Simulation summary

BaSrTa2Ir2 [P4mm] / vdW-DF-cx (remark: doubtful: it includes the strain energy of another functional's geometry) / excess enthalpy over a mechanical mixture of P4/nmm SrTaIr and P4/nmm BaTaIr: 12.85 meV/atom